[PBE-D4] Zn(aminopyrazine)(pyrazine)SiF6 at +0.6% strain: free diameter of the channel bottleneck = 3.15 Å, binding energy E_bind for Xe = 35.1 kJ/mol
[r2SCAN-D4 geometry with van der Waals radii] [Mg(pz)2(SiF6)] (pz = pyrazine) with an applied strain of +2%: free diameter of the channel bottleneck = 3.70 Å
[the DFT code (rVV10)] [Ni(pz)2(NbOF5)] (pz = pyrazine) with an applied strain of +0.5%: free diameter of the channel bottleneck = 3.13 Å, BE of CO2 = 64.1 kJ/mol, BE of C2H2 = 64.4 kJ/mol, binding energy E_bind for Xe = 45.9 kJ/mol